{"compound": "Li2Zn(CO3)2", "space_group": "#148", "method": "r2SCAN+rVV10", "mass density [g/cm3]": 3.38, "decomposition energy ΔEd (compound minus competing phases) [meV atom⁻¹]": 17, "cohesive energy Ec [eV/atom]": 5.24}
{"compound": "Y3Pt3As2", "space_group": "#189", "method": "r2SCAN", "formation energy per atom [eV/atom]": -1.34}
{"compound": "YNiAl2Si", "space_group": "I4/mmm", "method": "PBE", "average volume per atom [Å³/atom]": 16.7}
{"compound": "LiMnP", "space_group": "P4/nmm", "method": "r2SCAN", "calculated minimum direct band gap [eV]": 1.18}
{"compound": "cubic NaClO3", "method": "HSE06", "calculated minimum direct band gap [eV]": 7.52}
{"compound": "CsNaAs2O6", "space_group": "P1", "method": "DD-r2SCANH with spin-orbit coupling", "DD-r2SCANH minimum direct gap minus fundamental gap [eV]": 0.14}
{"compound": "K2CoSnO4", "space_group": "#82", "method": "r2SCAN+U", "average volume per atom [Å³/atom]": 16.4}
{"compound": "TiSnO4", "space_group": "P2/c", "method": "r2SCAN", "shear modulus G [GPa]": 97, "Young's modulus of elasticity [GPa]": 253}